ReW₂Ti₃Si₁₂ (C222) | Meep, on r2SCAN (remark: a lower bound) | wire-grid extinction ratio (ER) at λ = 365 nm 67.6 dB
TiLi₂O₃ (Fddd) | r2SCAN+U | calculated direct band gap 3.60 eV
AlBO₃ (P6₃22), temperature: 300 | DFT (r2SCAN) | r2SCAN-BTE phonon thermal conductivity at 300 K, maximised over all directions 31.04 W/(m K) | lattice contribution to the thermal conductivity at 300 K (directional average, single isotope per element, r2SCAN + BTE) 30.52 W/(m K) | four-phonon (4ph) share of scattering among the phonons responsible for heat transport at 300 K from the Peierls–Boltzmann equation in r2SCAN 3.0 % | Λ50 at 300 K (phonon BTE, r2SCAN) 34.6 nm | κL along a at 300 K (BTE, r2SCAN) 29.65 W/(m K) | lattice thermal conductivity along the b axis at 300 K (BTE, r2SCAN) 29.65 W/(m K)
V₄CAs₃ (P6₃/mmc) | DFT (r2SCAN) | shear modulus 116 GPa | modulus of elasticity in tension 286 GPa
Pd₃NiO₈ (R3̄m), temperature: 300, mass of: Ni, mass: 72.6 | Boltzmann equation in r2SCAN, with Ni's mass set to 72.6 | relative coherence contribution to the lattice thermal conductivity at 300 K (BTE, r2SCAN, one element's mass changed) 0.00 % | four-phonon scattering fraction for heat-carrying modes at 300 K from the Boltzmann transport equation with r2SCAN and an altered atomic mass for one element 2.0 % | Λ50 at 300 K (phonon BTE, r2SCAN, mass of one element changed) 221.9 nm | BTE-calculated LTC along the a axis at 300 K using r2SCAN with one element assigned a different mass 78.67 W/(m K) | r2SCAN lattice thermal conductivity κ_lat in the b direction at 300 K from the Boltzmann transport equation with one element's mass altered 78.67 W/(m K) | phonon thermal conductivity in the c direction at 300 K from the BTE with r2SCAN force constants and one element assigned a different mass 78.28 W/(m K)
Y2ZrS5 (Pnma) | r2SCAN+rVV10 | atomic volume 20 Å³ per atom
AlBP2 (I-42d) | DFT (r2SCAN) | electronic contribution to the dielectric constant from r2SCAN 9.01
SnPd₂Mg (Fm3̄m) | DFT (r2SCAN) | atomic volume 17 Å³ per atom
Fe2CoAs2P4 (Pbca) | DFT (r2SCAN) | calculated electronic band gap 0.8 eV
ordered PtSe₀.₂₅S₀.₇₅ (P4̄2m), gap: G0W0, wavelength: 193, period: 100, width: 30, height: 150 | Meep, on r2SCAN with the gap of G0W0 from r2SCAN | wire-grid extinction ratio (ER) at λ = 193 nm 34.4 dB | optical transmission through the wire-grid polarizer (WGP) at 193 nm 25 %
Mg2NbO2F3 (Pnma) | DFT (r2SCAN) | r2SCAN-BTE phonon thermal conductivity at 300 K, maximised over all directions 18.82 W/(m K)
ZnGeO3 (Pca21), temperature: 300 | DFT (r2SCAN) | lattice thermal conductivity along [001] at 300 K obtained by solving the BTE with r2SCAN force constants 5.31 W/(m K)